Relaxed structures from a DFT study of H on Se's site in Zn4SeS3 (P-43m)

They can include metastable forms and reference structures, such as a clean host or a free molecule. Learned potentials proposed many of the starting structures, and made any amorphous part.

A periodic cell (HS18Se5Zn24, charge +1), relaxed in r2SCAN:
48
Lattice="-5.4591 -5.4591 5.4591 -5.4591 5.4591 5.4591 -5.4591 0 -10.9182" pbc="T T T"
Zn -6.853 1.349 -6.864
S -8.171 -2.725 -5.512
Se -5.438 -0.003 -5.464
S -8.172 2.731 -5.466
Zn -6.845 -1.38 -4.067
Zn -9.545 1.411 -4.065
Zn -9.25 -3.812 -3.834
S -10.959 2.857 -2.884
S -8.201 0.005 -2.753
S -10.927 -2.739 -2.741
S -2.741 -0.031 -2.7
S -5.469 2.716 -2.732
Zn -12.257 1.458 -1.483
Zn -6.836 -4.075 -1.38
Zn -9.489 -1.398 -1.386
Zn -4.105 -1.422 -1.412
Zn -6.864 1.376 -1.389
Zn -9.549 4.037 -1.428
Se -10.906 0.032 -0.052
S -8.184 -2.755 0.006
Se -5.495 -0.051 0.035
H -0.783 -0.016 -0.002
S -8.201 2.729 -0.023
Zn -1.427 -1.191 1.174
Zn -9.506 -4.064 1.424
Zn -12.263 -1.38 1.368
Zn -9.507 1.395 1.397
Zn -4.107 1.384 1.4
Zn -6.897 4.084 1.37
Zn -6.854 -1.486 1.475
S -13.636 -0.027 2.715
S -8.191 -0.021 2.731
S -2.744 -0.002 2.705
S -10.941 2.708 2.71
S -5.513 2.736 2.734
S -5.509 -2.879 2.862
Zn -4.09 -1.424 4.014
Zn -9.507 -1.433 4.051
Zn -6.902 1.383 4.083
Zn -6.885 -4.292 4.275
Se -5.446 0 5.432
S -8.196 -2.772 5.483
Se -10.897 -0.021 5.459
S -8.211 2.745 5.455
Zn -6.84 -1.404 6.8
Zn -9.553 1.424 6.866
S -8.163 0.019 8.158
Zn -9.266 -1.65 9.238

A periodic cell (HS18Se5Zn24, charge -1), relaxed in r2SCAN with forces of up to 0.11 eV/Å left:
48
Lattice="-5.4591 -5.4591 5.4591 -5.4591 5.4591 5.4591 -5.4591 0 -10.9182" pbc="T T T"
Zn -6.79 1.435 -6.94
Zn -9.511 -1.441 -6.838
S -8.095 -2.725 -5.521
Se -10.897 0.001 -5.461
Se -5.419 0.005 -5.498
S -8.087 2.741 -5.497
Zn -9.411 -4.558 -4.604
Zn -6.838 -1.39 -4.096
Zn -9.465 1.459 -4.132
Zn -12.243 -1.441 -4.021
S -10.793 -2.906 -2.927
S -10.892 2.91 -2.929
S -8.177 0.008 -2.762
S -13.539 0.019 -2.734
S -2.755 -0.028 -2.72
Zn -9.522 -1.498 -1.524
Zn -12.21 1.523 -1.543
Zn -9.463 4.087 -1.466
Zn -6.84 -4.074 -1.403
Zn -4.1 -1.403 -1.385
Zn -6.84 1.367 -1.382
Zn -14.837 -0.827 -0.858
Se -10.872 -0.004 -0.111
S -8.164 -2.728 -0.007
H -1.167 0 0.02
S -8.17 2.732 -0.012
Se -5.449 0.005 0.097
Zn -1.526 -1.185 1.207
Zn -9.492 -4.065 1.385
Zn -12.238 -1.41 1.384
Zn -9.497 1.365 1.364
Zn -6.831 -1.473 1.484
Zn -6.831 4.024 1.456
Zn -4.133 1.531 1.553
S -10.868 -2.748 2.75
S -13.56 -0.01 2.7
S -10.908 2.714 2.706
S -8.163 0.004 2.753
S -2.78 0.029 2.752
S -5.513 -2.878 2.892
S -5.423 2.91 2.927
Zn -9.498 -1.388 4.092
Zn -6.828 1.453 4.072
Zn -6.973 -4.265 4.301
S -8.217 -2.716 5.531
Se -10.909 -0.002 5.497
S -8.247 2.714 5.472
Zn -9.508 1.367 6.949

A periodic cell (HS18Se5Zn24, charge -3), relaxed in r2SCAN with forces of up to 0.13 eV/Å left:
48
Lattice="-5.4591 -5.4591 5.4591 -5.4591 5.4591 5.4591 -5.4591 0 -10.9182" pbc="T T T"
S -8.227 0.055 -8.114
Zn -6.863 1.466 -6.863
Zn -9.497 -1.422 -6.841
S -8.229 -2.804 -5.459
S -8.168 2.776 -5.455
Se -10.894 0.015 -5.429
Se -5.483 -0.008 -5.443
Zn -9.772 -4.989 -4.471
Zn -6.935 -1.458 -4.109
Zn -9.524 1.491 -4.052
Zn -12.264 -1.448 -4.029
S -10.867 -2.818 -2.779
S -2.821 -0.031 -2.754
S -13.517 0.06 -2.778
S -10.902 2.857 -2.78
S -5.489 -2.743 -2.712
S -8.197 0.002 -2.731
Zn -12.272 1.527 -1.456
Zn -9.564 -1.453 -1.444
Zn -4.065 -1.426 -1.375
Zn -6.859 1.38 -1.383
Zn -9.5 4.035 -1.373
Zn -6.853 -4.076 -1.331
Zn -15.018 -0.83 -1.109
S -8.185 -2.696 0.037
Se -10.909 0.011 -0.011
Se -5.441 0.037 0.046
S -8.16 2.712 0.054
Zn -1.243 -0.641 1.049
Zn -9.536 -4.058 1.403
Zn -12.333 -1.381 1.43
Zn -9.522 1.377 1.428
Zn -6.798 -1.402 1.478
Zn -4.051 1.501 1.506
Zn -6.832 4.065 1.495
S -10.904 -2.713 2.765
S -5.47 -2.721 2.798
S -13.597 -0.027 2.829
S -8.177 0.018 2.777
S -5.423 2.816 2.85
Zn -9.489 -1.392 4.141
Zn -6.838 1.465 4.121
Zn -6.823 -4.67 4.501
S -8.163 -2.746 5.472
Se -10.878 0.029 5.546
S -8.143 2.815 5.494
Zn -9.456 1.514 6.939
H -10.894 0.09 9.3

A periodic cell (HS18Se5Zn24, charge -2, atomic moments summing to 0.5 μB), relaxed in r2SCAN with forces of up to 0.15 eV/Å left:
48
Lattice="-5.4591 -5.4591 5.4591 -5.4591 5.4591 5.4591 -5.4591 0 -10.9182" pbc="T T T"
Zn -6.454 -0.517 -9.738
S -8.211 0.041 -8.134
Zn -9.493 -1.452 -6.856
Zn -6.936 1.485 -6.82
Se -10.879 0.008 -5.468
S -8.278 2.86 -5.456
S -8.316 -2.878 -5.407
Se -5.529 -0.006 -5.442
Zn -9.923 -4.526 -4.079
Zn -6.965 -1.477 -4.099
Zn -12.272 -1.416 -4.077
Zn -4.07 1.365 -4.044
Zn -9.585 1.489 -4.03
S -13.541 0.045 -2.8
S -10.956 2.85 -2.757
S -10.923 -2.72 -2.686
S -5.486 -2.73 -2.716
S -8.217 0.016 -2.742
S -2.734 -0.022 -2.738
S -5.458 2.73 -2.711
Zn -9.537 -1.391 -1.384
Zn -4.028 -1.425 -1.391
Zn -6.866 1.379 -1.387
Zn -12.312 1.493 -1.427
Zn -9.536 4.053 -1.389
Zn -6.845 -4.071 -1.342
S -8.192 -2.714 0.041
Se -10.928 0.035 0.011
Se -5.464 -0.026 0.019
S -8.186 2.725 0.021
Zn -12.338 -1.366 1.429
Zn -9.518 1.395 1.435
Zn -4.038 1.41 1.41
Zn -6.834 4.07 1.412
Zn -6.81 -1.445 1.496
S -5.45 2.721 2.718
S -5.47 -2.819 2.821
S -13.618 -0.005 2.809
S -8.173 0.007 2.766
Zn -9.48 -1.419 4.111
Zn -6.857 1.453 4.117
Zn -6.679 -4.541 4.392
S -8.136 -2.768 5.455
Se -10.846 0.035 5.509
S -8.073 2.873 5.484
Zn -9.408 1.532 6.864
Zn -9.576 -1.193 9.449
H -10.702 -0.062 9.611

A periodic cell (HS18Se5Zn24, atomic moments summing to 0.5 μB), relaxed in r2SCAN:
48
Lattice="-5.4591 -5.4591 5.4591 -5.4591 5.4591 5.4591 -5.4591 0 -10.9182" pbc="T T T"
Zn -6.806 1.402 -6.913
S -8.125 -2.733 -5.537
Se -10.895 0.008 -5.467
Se -5.426 -0.002 -5.481
S -8.109 2.737 -5.473
Zn -9.392 -4.268 -4.303
Zn -12.261 -1.425 -4.057
Zn -6.847 -1.394 -4.084
Zn -9.488 1.437 -4.095
S -10.825 -2.86 -2.876
S -10.91 2.893 -2.912
S -8.174 0.008 -2.755
S -13.571 0.035 -2.748
S -2.748 -0.023 -2.699
Zn -9.496 -1.467 -1.48
Zn -12.213 1.497 -1.525
Zn -6.841 -4.07 -1.401
Zn -4.11 -1.4 -1.386
Zn -6.845 1.378 -1.376
Zn -9.493 4.062 -1.443
Zn -14.851 -1.171 -1.205
Se -10.875 0.009 -0.094
S -8.17 -2.741 -0.001
H -0.945 0.01 0.023
S -8.172 2.741 -0.003
Se -5.464 0 0.09
Zn -1.474 -1.172 1.198
Zn -9.497 -4.065 1.407
Zn -12.228 -1.402 1.377
Zn -9.498 1.381 1.379
Zn -6.848 4.062 1.438
Zn -6.848 -1.466 1.48
Zn -4.115 1.494 1.51
S -10.883 -2.742 2.749
S -13.584 -0.032 2.698
S -2.76 0.023 2.734
S -10.919 2.716 2.708
S -8.167 0.009 2.754
S -5.516 -2.872 2.88
S -5.43 2.881 2.89
Zn -4.071 -1.429 4.044
Zn -9.493 -1.399 4.079
Zn -6.85 1.439 4.088
Zn -6.934 -4.267 4.297
S -8.205 -2.733 5.519
Se -10.904 -0.004 5.482
S -8.225 2.744 5.472
Zn -9.528 1.407 6.909

A periodic cell (HS18Se5Zn24, atomic moments summing to 0.5 μB), relaxed in r2SCAN with forces of up to 0.10 eV/Å left:
48
Lattice="-5.4591 -5.4591 5.4591 -5.4591 5.4591 5.4591 -5.4591 0 -10.9182" pbc="T T T"
Zn -6.911 1.42 -6.832
S -8.158 -2.738 -5.519
Se -5.446 0.029 -5.466
S -8.258 2.827 -5.526
Zn -6.844 -1.379 -4.086
Zn -9.528 1.45 -4.121
Zn -9.296 -3.916 -3.941
S -10.959 2.852 -2.876
S -10.915 -2.785 -2.78
S -8.212 0.006 -2.773
S -2.69 -0.051 -2.7
S -5.456 2.712 -2.741
Zn -12.264 1.43 -1.515
Zn -9.505 -1.42 -1.418
Zn -4.082 -1.416 -1.412
Zn -6.866 1.37 -1.406
Zn -9.566 4.06 -1.437
Se -10.91 0.01 -0.056
S -8.168 -2.76 -0.012
Se -5.471 -0.027 0.025
S -8.217 2.727 -0.044
H -0.912 -0.057 0.209
Zn -12.299 -1.425 1.338
Zn -1.502 -1.222 1.253
Zn -9.47 -4.078 1.438
Zn -9.502 1.374 1.385
Zn -4.069 1.428 1.418
Zn -6.868 4.023 1.377
Zn -6.818 -1.486 1.452
S -13.623 -0.029 2.709
S -8.168 -0.031 2.719
S -10.927 2.713 2.697
S -5.48 -2.883 2.827
S -2.775 0.011 2.766
S -5.457 2.77 2.753
Zn -4.105 -1.433 4.026
Zn -6.856 1.405 4.043
Zn -9.451 -1.472 4.061
Zn -12.265 1.367 4.073
Zn -6.656 -4.471 4.289
S -8.119 -2.845 5.434
Se -10.878 -0.055 5.449
Se -5.453 -0.006 5.434
S -8.21 2.723 5.438
Zn -6.863 -1.433 6.786
Zn -9.508 1.392 6.859
S -8.122 0.007 8.118
Zn -9.665 -1.099 9.524

A periodic cell (HS36Se11Zn48, charge +1), relaxed in r2SCAN:
96
Lattice="5.4591 10.9182 5.4591 5.4591 5.4591 -10.9182 -5.4591 10.9182 -5.4591" pbc="T T T"
Zn 1.368 14.967 -12.331
Zn 4.036 23.219 -12.303
S 2.719 13.65 -10.951
Se 0.002 16.373 -10.916
S 2.734 19.113 -10.917
Zn 4.053 9.532 -9.562
Zn 1.4 12.309 -9.553
Zn -1.41 14.97 -9.535
Zn 4.046 14.976 -9.54
Zn 1.402 17.781 -9.516
Zn 6.877 17.778 -9.498
Zn 4.064 20.452 -9.512
Zn 6.823 23.244 -9.507
S 5.421 24.707 -8.328
S 5.446 8.191 -8.197
S -2.725 10.944 -8.197
S 2.73 10.914 -8.216
S 0.008 13.647 -8.216
S 5.436 13.64 -8.212
S 2.727 16.376 -8.203
S 8.2 16.355 -8.163
S 5.455 19.102 -8.196
S 2.738 21.862 -8.198
Zn 4.051 6.828 -6.856
Zn 1.405 9.507 -6.891
Zn -1.34 12.313 -6.864
Zn 4.046 12.314 -6.875
Zn 1.398 14.975 -6.882
Zn 6.823 14.964 -6.882
Zn 4.048 17.774 -6.872
Zn 1.4 20.447 -6.881
Zn 6.87 20.413 -6.875
Zn 4.079 23.313 -6.931
Zn 6.869 9.544 -6.839
Zn 9.519 17.546 -6.642
S 2.728 8.181 -5.481
Se 0.038 10.924 -5.468
Se 5.464 10.938 -5.462
S -2.713 13.648 -5.483
S 2.721 13.651 -5.475
S 8.196 13.682 -5.486
Se -0.008 16.383 -5.489
Se 5.449 16.38 -5.471
H 10.177 16.376 -5.464
S 2.719 19.112 -5.472
S 8.195 19.076 -5.452
Se 5.455 21.865 -5.521
S -2.726 8.195 -5.447
Zn 9.518 15.197 -4.292
Zn 1.401 6.842 -4.085
Zn -1.353 9.534 -4.075
Zn 4.057 9.517 -4.081
Zn 6.872 12.345 -4.061
Zn -1.365 15.001 -4.052
Zn 4.049 14.979 -4.081
Zn 1.401 17.753 -4.089
Zn 6.821 17.791 -4.056
Zn 4.072 20.453 -4.12
Zn 1.424 12.328 -4.05
Zn -3.806 12.567 -3.823
S 8.195 16.397 -2.772
S 2.717 5.439 -2.741
S 0.004 8.183 -2.749
S 5.455 8.196 -2.744
S -2.718 10.907 -2.732
S 2.734 10.91 -2.736
S 0.01 13.65 -2.724
S 5.45 13.657 -2.75
S 2.723 16.375 -2.732
S -0.021 19.103 -2.739
S 5.425 19.114 -2.731
Zn 1.646 20.189 -1.662
Zn 1.371 4.048 -1.422
Zn -1.411 6.858 -1.428
Zn 4.041 6.864 -1.431
Zn 1.396 9.514 -1.415
Zn -1.367 12.327 -1.367
Zn 4.052 12.323 -1.421
Zn 1.411 14.973 -1.384
Zn 6.867 14.974 -1.437
Zn 4.075 17.727 -1.392
Se -0.001 5.469 -0.022
S 2.733 8.191 -0.011
Se 0.02 10.913 0.01
Se 5.458 10.926 -0.02
S 2.741 13.637 0.009
S 8.177 13.647 -0.018
Se 5.458 16.322 0.02
Se 0.002 16.38 -0.005
Zn 1.396 6.869 1.385
Zn 4.046 9.543 1.368
Zn 6.819 12.339 1.387
Zn 4.068 14.903 1.466
S 2.727 5.463 2.714
S 2.719 16.374 2.714
S 5.42 13.516 2.856

A periodic cell (HS36Se11Zn48, charge -1), relaxed in r2SCAN:
96
Lattice="5.4591 10.9182 5.4591 5.4591 5.4591 -10.9182 -5.4591 10.9182 -5.4591" pbc="T T T"
S 2.721 10.941 -13.65
Zn 1.401 14.998 -12.389
Se -0.016 10.986 -10.954
S 2.731 13.661 -10.967
S 2.688 8.224 -10.887
Se 0.01 16.386 -10.944
S 2.726 19.11 -10.949
Se 5.46 21.855 -10.91
Zn 4.049 14.984 -9.55
Zn 4.114 9.479 -9.497
Zn 1.434 12.332 -9.545
Zn -1.38 14.985 -9.534
Zn 1.409 17.784 -9.535
Zn 6.862 17.789 -9.509
Zn 4.045 20.439 -9.542
S 5.537 8.022 -8.377
S 5.397 24.721 -8.341
S 2.692 5.486 -8.174
S -0.022 8.217 -8.165
S 2.745 10.909 -8.209
S -2.69 10.959 -8.168
S 5.434 13.638 -8.214
S 0.065 13.693 -8.207
S 2.749 16.402 -8.194
S 8.156 16.355 -8.203
S 0.016 19.112 -8.183
S 5.454 19.129 -8.188
S 2.74 21.858 -8.198
Zn 6.828 9.415 -6.996
Zn 4.116 6.889 -6.929
Zn 1.409 9.538 -6.856
Zn 4.059 12.305 -6.858
Zn -1.349 12.374 -6.895
Zn 6.826 14.962 -6.882
Zn 1.413 20.465 -6.851
Zn 6.854 20.473 -6.855
Zn 4.08 23.337 -6.933
Zn 1.415 15.026 -6.838
Zn 4.054 17.81 -6.839
Zn 9.395 17.582 -6.645
S 2.72 2.736 -5.453
S 2.752 8.176 -5.487
Se 0.017 10.935 -5.453
Se 5.475 10.859 -5.52
S 8.148 13.628 -5.491
S -2.668 13.661 -5.469
S 2.744 13.658 -5.457
Se 5.456 16.393 -5.458
H 9.667 16.381 -5.478
Se -0.001 5.416 -5.413
S -2.686 8.202 -5.426
Se 0.057 16.444 -5.394
S 2.73 19.142 -5.434
Zn -3.979 11.803 -4.573
Zn 9.397 15.19 -4.281
Zn 1.443 6.832 -4.069
Zn 4.07 9.501 -4.076
Zn 6.84 12.282 -4.087
Zn -1.376 14.993 -4.065
Zn -1.349 9.491 -4.02
Zn 1.415 12.322 -4.049
Zn 4.054 15.006 -4.048
Zn 6.823 17.811 -4.027
Zn 4.059 20.489 -4.045
Zn 1.371 17.926 -3.924
S 2.749 5.436 -2.713
S 0.072 8.169 -2.714
S -2.674 10.906 -2.73
S 2.756 10.914 -2.728
S 5.451 13.635 -2.745
S 0.032 13.668 -2.718
S -2.708 16.382 -2.727
S 2.735 16.413 -2.711
S 0.067 19.287 -2.534
Zn 1.409 4.003 -1.383
Zn 4.083 6.841 -1.383
Zn -1.372 6.854 -1.411
Zn 1.443 9.514 -1.371
Zn -1.387 12.317 -1.422
Zn 4.07 12.311 -1.38
Zn 1.418 15.004 -1.378
Zn 6.843 14.964 -1.4
Zn -1.358 17.822 -1.426
Zn 4.064 17.785 -1.352
Zn 1.485 20.997 -0.83
Se 0.017 5.451 -0.003
S 2.771 8.188 0.027
Se 0.019 10.926 -0.002
Se 5.465 10.919 0.024
S 2.747 13.656 0.019
Zn 1.419 6.851 1.399
Zn 1.394 17.836 1.385
Zn 4.113 9.484 1.465
Zn 6.862 12.307 1.452
Zn 4.078 14.919 1.497
S 5.407 13.512 2.877

A periodic cell (HS36Se11Zn48, atomic moments summing to 0.5 μB), relaxed in r2SCAN:
96
Lattice="5.4591 10.9182 5.4591 5.4591 5.4591 -10.9182 -5.4591 10.9182 -5.4591" pbc="T T T"
S 2.717 10.935 -13.65
Zn 1.387 14.98 -12.362
S 2.728 13.655 -10.962
S 2.7 8.202 -10.889
Se -0.022 10.973 -10.945
Se 0.01 16.384 -10.937
S 2.724 19.095 -10.937
Se 5.456 21.853 -10.916
Zn 4.102 9.496 -9.524
Zn 1.426 12.328 -9.541
Zn -1.393 14.983 -9.536
Zn 4.044 14.979 -9.54
Zn 1.404 17.776 -9.513
Zn 6.854 17.786 -9.498
Zn 4.04 20.442 -9.538
Zn 6.837 23.274 -9.513
S 5.531 8.059 -8.341
S 5.403 24.717 -8.331
S 2.707 5.488 -8.197
S -0.023 8.227 -8.159
S 2.748 10.907 -8.218
S -2.707 10.975 -8.176
S 5.432 13.64 -8.208
S 0.048 13.688 -8.208
S 2.745 16.394 -8.183
S 8.169 16.357 -8.18
S 0.008 19.119 -8.186
S 5.447 19.128 -8.188
S 2.731 21.861 -8.2
Zn 6.865 9.446 -6.951
Zn 4.101 6.87 -6.909
Zn 1.423 9.539 -6.859
Zn 4.055 12.306 -6.859
Zn -1.333 12.357 -6.888
Zn 6.805 14.973 -6.876
Zn 1.406 20.464 -6.853
Zn 6.852 20.457 -6.854
Zn 4.076 23.323 -6.93
Zn 1.411 15.016 -6.838
Zn 4.053 17.805 -6.835
Zn 9.432 17.581 -6.643
S 2.748 8.173 -5.492
Se 0.02 10.933 -5.457
Se 5.481 10.872 -5.514
S -2.69 13.659 -5.5
S 2.74 13.656 -5.46
S 8.162 13.667 -5.487
H 9.925 16.39 -5.472
S -2.704 8.198 -5.423
Se 0.027 16.425 -5.412
Se 5.449 16.397 -5.442
S 2.717 19.133 -5.434
Zn -3.969 12.091 -4.316
Zn 9.446 15.2 -4.275
Zn 1.425 6.838 -4.082
Zn 4.069 9.507 -4.082
Zn 6.844 12.305 -4.092
Zn -1.388 14.989 -4.061
Zn 4.057 20.472 -4.057
Zn -1.341 9.499 -4.042
Zn 1.418 12.325 -4.049
Zn 4.045 14.999 -4.048
Zn 6.819 17.819 -4.022
Zn 1.372 17.873 -3.969
S -2.7 10.891 -2.751
S 2.74 5.446 -2.72
S 0.057 8.177 -2.722
S 2.745 10.908 -2.737
S 5.447 13.637 -2.749
S 0.012 13.656 -2.726
S -2.711 16.391 -2.733
S 2.717 16.405 -2.712
S 0.054 19.258 -2.567
Zn 1.382 4.035 -1.418
Zn -1.38 6.855 -1.418
Zn 4.073 6.853 -1.392
Zn 1.433 9.518 -1.376
Zn -1.392 12.315 -1.416
Zn 4.046 12.316 -1.398
Zn 1.404 14.989 -1.382
Zn 6.846 14.969 -1.422
Zn -1.387 17.814 -1.4
Zn 4.065 17.77 -1.377
Zn 1.494 20.678 -1.163
Se 0.015 5.46 -0.008
S 2.766 8.193 0.028
Se 0.007 10.922 0
Se 5.459 10.935 0.014
S 2.731 13.647 0.018
S 8.177 13.654 -0.004
Se 5.445 16.336 0.029
Zn 1.411 6.861 1.401
Zn 4.095 9.516 1.444
Zn 6.837 12.344 1.428
Zn 4.06 14.914 1.479
S 5.396 13.522 2.868

A periodic cell (HS18Se5Zn24, charge +1), relaxed in HSE06:
48
Lattice="-5.4591 -5.4591 5.4591 -5.4591 5.4591 5.4591 -5.4591 0 -10.9182" pbc="T T T"
Zn -6.851 1.345 -6.854
S -8.176 -2.737 -5.513
Se -5.431 -0.005 -5.461
S -8.18 2.736 -5.465
Zn -6.849 -1.378 -4.076
Zn -9.547 1.41 -4.065
Zn -9.274 -3.835 -3.857
S -10.958 2.866 -2.891
S -8.203 0.003 -2.751
S -10.933 -2.746 -2.746
S -2.737 -0.03 -2.696
S -5.47 2.717 -2.731
Zn -12.25 1.463 -1.489
Zn -6.836 -4.083 -1.381
Zn -9.5 -1.396 -1.386
Zn -4.109 -1.425 -1.413
Zn -6.864 1.375 -1.387
Zn -9.549 4.038 -1.43
Se -10.912 0.039 -0.054
S -8.183 -2.753 0
Se -5.5 -0.057 0.033
H -0.734 -0.012 0.001
S -8.204 2.731 -0.024
Zn -1.414 -1.179 1.164
Zn -9.503 -4.062 1.425
Zn -12.259 -1.381 1.362
Zn -9.508 1.392 1.395
Zn -4.121 1.384 1.398
Zn -6.894 4.085 1.369
Zn -6.851 -1.49 1.478
S -13.64 -0.028 2.702
S -8.192 -0.024 2.732
S -2.74 0.004 2.699
S -10.948 2.707 2.705
S -5.513 2.745 2.746
S -5.509 -2.885 2.871
Zn -4.086 -1.423 4.012
Zn -9.505 -1.437 4.056
Zn -6.903 1.381 4.086
Zn -6.87 -4.303 4.285
Se -5.441 0.002 5.428
S -8.188 -2.778 5.489
Se -10.894 -0.022 5.459
S -8.208 2.748 5.459
Zn -6.84 -1.394 6.8
Zn -9.553 1.423 6.866
S -8.168 0.021 8.167
Zn -9.288 -1.624 9.263

A periodic cell (HS18Se5Zn24, net moment 1 μB), relaxed in HSE06:
48
Lattice="-5.4591 -5.4591 5.4591 -5.4591 5.4591 5.4591 -5.4591 0 -10.9182" pbc="T T T"
Zn -6.803 1.4 -6.917
S -8.13 -2.733 -5.529
Se -10.897 0.006 -5.464
Se -5.426 0 -5.482
S -8.11 2.741 -5.481
Zn -9.401 -4.293 -4.329
Zn -12.26 -1.429 -4.055
Zn -6.846 -1.39 -4.085
Zn -9.489 1.44 -4.1
S -10.818 -2.881 -2.897
S -10.911 2.9 -2.915
S -8.181 0.009 -2.753
S -13.573 0.029 -2.741
S -2.747 -0.024 -2.697
Zn -9.507 -1.474 -1.487
Zn -12.215 1.501 -1.524
Zn -6.842 -4.068 -1.4
Zn -4.112 -1.401 -1.383
Zn -6.842 1.375 -1.377
Zn -9.493 4.065 -1.441
Zn -14.865 -1.144 -1.176
Se -10.877 0.005 -0.101
S -8.171 -2.733 -0.002
H -0.949 0.011 0.023
S -8.17 2.74 -0.002
Se -5.463 0.002 0.095
Zn -1.467 -1.169 1.189
Zn -9.495 -4.067 1.402
Zn -12.228 -1.399 1.375
Zn -9.501 1.377 1.374
Zn -6.842 4.063 1.438
Zn -6.839 -1.472 1.484
Zn -4.122 1.499 1.518
S -10.88 -2.742 2.747
S -13.588 -0.025 2.694
S -8.162 0.01 2.75
S -2.758 0.022 2.732
S -10.92 2.717 2.707
S -5.513 -2.879 2.889
S -5.421 2.9 2.908
Zn -4.072 -1.426 4.048
Zn -9.492 -1.395 4.081
Zn -6.845 1.442 4.089
Zn -6.925 -4.275 4.303
S -8.204 -2.737 5.519
Se -10.905 -0.001 5.478
S -8.226 2.741 5.475
Zn -9.53 1.4 6.91

A periodic cell (HS18Se5Zn24, charge -1), relaxed in HSE06:
48
Lattice="-5.4591 -5.4591 5.4591 -5.4591 5.4591 5.4591 -5.4591 0 -10.9182" pbc="T T T"
Zn -6.785 1.426 -6.94
Zn -9.515 -1.437 -6.834
S -8.094 -2.723 -5.522
Se -10.901 0.009 -5.462
Se -5.415 0.001 -5.495
S -8.088 2.733 -5.504
Zn -9.411 -4.552 -4.592
Zn -6.838 -1.387 -4.097
Zn -9.466 1.456 -4.132
Zn -12.242 -1.441 -4.025
S -10.795 -2.912 -2.932
S -10.896 2.914 -2.936
S -8.175 0.009 -2.757
S -13.542 0.018 -2.741
S -2.761 -0.027 -2.721
Zn -9.528 -1.499 -1.527
Zn -12.208 1.52 -1.544
Zn -9.467 4.088 -1.468
Zn -6.833 -4.066 -1.401
Zn -4.098 -1.406 -1.377
Zn -6.84 1.368 -1.378
Zn -14.841 -0.83 -0.864
Se -10.871 -0.006 -0.108
S -8.163 -2.719 -0.008
H -1.19 -0.003 0.021
S -8.171 2.738 -0.01
Se -5.451 0.006 0.096
Zn -1.513 -1.176 1.199
Zn -9.493 -4.063 1.381
Zn -12.239 -1.415 1.382
Zn -9.498 1.365 1.361
Zn -6.823 -1.475 1.486
Zn -6.829 4.027 1.457
Zn -4.136 1.529 1.555
S -13.55 -0.008 2.709
S -8.161 0.003 2.747
S -10.903 2.722 2.703
S -10.867 -2.748 2.753
S -2.777 0.026 2.75
S -5.514 -2.883 2.9
S -5.421 2.914 2.93
Zn -9.496 -1.386 4.093
Zn -6.827 1.453 4.071
Zn -6.966 -4.273 4.305
S -8.218 -2.72 5.53
Se -10.915 -0.005 5.494
S -8.242 2.71 5.481
Zn -9.517 1.363 6.944

A periodic cell (HS18Se5Zn24, net moment 1 μB), relaxed in HSE06 with forces of up to 0.12 eV/Å left:
48
Lattice="-5.4591 -5.4591 5.4591 -5.4591 5.4591 5.4591 -5.4591 0 -10.9182" pbc="T T T"
Zn -6.966 1.454 -6.819
S -8.185 -2.751 -5.501
Se -5.486 0.052 -5.462
S -8.329 2.876 -5.524
Zn -6.856 -1.38 -4.076
Zn -9.549 1.46 -4.105
Zn -9.309 -3.864 -3.859
S -8.222 0.016 -2.77
S -10.968 2.834 -2.822
S -10.945 -2.75 -2.74
S -2.682 -0.043 -2.707
S -5.467 2.721 -2.747
Zn -12.282 1.41 -1.487
Zn -9.512 -1.399 -1.401
Zn -4.079 -1.405 -1.422
Zn -6.86 1.369 -1.412
Zn -9.586 4.067 -1.403
S -8.179 -2.753 -0.008
Se -10.921 0.008 -0.031
Se -5.472 -0.027 0.018
S -8.227 2.713 -0.048
H -0.722 -0.066 0.272
Zn -12.325 -1.423 1.343
Zn -1.451 -1.225 1.295
Zn -6.889 4.032 1.349
Zn -9.479 -4.072 1.441
Zn -6.83 -1.471 1.446
Zn -9.511 1.374 1.397
Zn -4.04 1.431 1.37
S -13.646 -0.028 2.725
S -8.19 -0.04 2.72
S -10.938 2.712 2.706
S -5.487 2.733 2.696
S -5.461 -2.854 2.793
S -2.78 0.013 2.764
Zn -4.114 -1.419 4.033
Zn -6.865 1.39 4.033
Zn -9.437 -1.509 4.081
Zn -12.273 1.363 4.083
Zn -6.451 -4.613 4.189
S -8.063 -2.896 5.389
Se -10.868 -0.058 5.438
Se -5.468 -0.001 5.446
S -8.181 2.751 5.424
Zn -6.887 -1.453 6.767
Zn -9.497 1.423 6.822
S -8.134 0.018 8.101
Zn -9.737 -1.113 9.395

A periodic cell (HS18Se5Zn24, charge -3), relaxed in HSE06:
48
Lattice="-5.4591 -5.4591 5.4591 -5.4591 5.4591 5.4591 -5.4591 0 -10.9182" pbc="T T T"
S -8.223 0.063 -8.13
Zn -9.506 -1.381 -6.851
Zn -6.891 1.496 -6.869
S -8.106 -2.666 -5.477
Se -5.451 0.064 -5.457
S -8.219 2.844 -5.494
Se -10.912 0.003 -5.412
Zn -9.486 -4.461 -4.394
Zn -6.851 -1.357 -4.068
Zn -9.516 1.511 -4.104
Zn -12.3 -1.462 -4.031
S -10.914 2.933 -2.875
S -10.825 -2.859 -2.833
S -5.491 -2.748 -2.722
S -2.813 -0.053 -2.712
S -8.208 0.028 -2.735
S -13.492 0.071 -2.723
Zn -9.542 -1.466 -1.462
Zn -12.225 1.574 -1.5
Zn -4.08 -1.448 -1.354
Zn -6.869 1.388 -1.365
Zn -9.524 4.085 -1.41
Zn -6.825 -4.079 -1.306
Zn -15.055 -0.418 -0.881
Zn -1.198 0.482 -0.886
Se -10.912 0.007 -0.055
S -8.172 -2.696 0.041
Se -5.466 0.002 0.045
S -8.22 2.717 0.015
Zn -1.424 -0.936 1.048
Zn -9.497 -4.046 1.448
Zn -12.328 -1.395 1.398
Zn -9.532 1.358 1.414
Zn -6.793 -1.426 1.515
Zn -4.091 1.49 1.491
Zn -6.874 4.006 1.519
S -10.914 -2.715 2.775
S -13.565 -0.001 2.813
S -8.23 -0.041 2.774
S -5.512 2.711 2.826
S -5.473 -2.739 2.862
Zn -6.889 1.396 4.102
Zn -9.478 -1.455 4.194
S -8.132 -2.809 5.498
S -8.252 2.679 5.504
Se -10.916 -0.031 5.572
Zn -9.529 1.419 7.01
H -10.866 -0.021 8.96
